At the mBEEF level, RbNa2H3 (Immm) (uniaxial strain ε = +0.75% along [001]) shows a strain energy Es of 0.212 meV/atom and a σ (uniaxial, tension positive) of 0.106 GPa.
At the r²SCAN+D4+SOC level, Sr2Ca2SbBiO (I4mm) ([001] axis strained by +2%, remaining dimensions unchanged) shows a strain energy Es of 2.735 meV/atom and a σ (uniaxial, tension positive) of 1.502 GPa.